- (11-20) MgYNi₂Si₂ surface (space group P-3m1), film thickness 6.0 Å: PBEsol work function 4.18 eV
- (001) Pd₂AuCu₂ surface (space group C2/m), film thickness 8.6 Å: r2SCAN+SOC work function 4.60 eV
- (100) TaMo surface (space group C2/m), film thickness 7.9 Å: HISS work function 3.85 eV
- (110) Ni₂AgAl₃ surface (space group P4/mmm), film thickness 6.1 Å: r2SCAN work function 4.69 eV
- TiNbSe (space group P4/nmm), two-dimensional structure, 1 ML: rVV10 work function 4.50 eV
- (10-10) V₂ZnN surface (space group P6₃/mmc), film thickness 5.0 Å: r2SCAN work function 4.05 eV
- PtPdTe₃S, Cu-on-Pt substitution (CuPt) in a sheet, 1 of 4 replaced: r2SCAN (remark: doubtful) work function 4.71 eV
- (100) Hf₆CN₅ surface (space group C2/m), film thickness 20.3 Å: LDA work function 2.61 eV
- (101) VWGe₄ surface (space group P4/mmm), film thickness 9.1 Å: HSE06 work function 4.86 eV
- CoIn2, (101) film, about 8 Å thick, with Ir for the outermost Co: vdW-DF2 work function 4.23 eV
- (110) ordered NbW₀.₈Mo₀.₂ surface (space group P4/mmm), film thickness 6.8 Å: PBEsol work function 4.72 eV
- WAl, (001)-cut slab, ca. 11 Å thick: PBEsol work function 4.12 eV
- (001) Ni₄Al surface (space group Imma), film thickness 11.9 Å: HSE06 (remark: doubtful: the cells may be in different spin or electronic states, so their differences needn't come from the stated change) work function 3.97 eV
- (11-20) ordered Cs₀.₅Na₂.₅Bi surface (space group P3m1), film thickness 13.6 Å: PBEsol (remark: doubtful) work function 3.12 eV
- Ti₂TaMo₃, (110)-cut slab, ca. 9 Å thick: HISS work function 4.77 eV
- (11-20) Zr₂O surface (space group P-3m1), film thickness 4.9 Å: HSE12 work function 3.10 eV